Simulation summary

r2SCAN+rVV10 predicts that I4̄2d SiO₂(101) covered by R3̄m Bi(011̄2) (remark: this method failed a lab check: work of separation) has a work of separation of 0.19 J/m².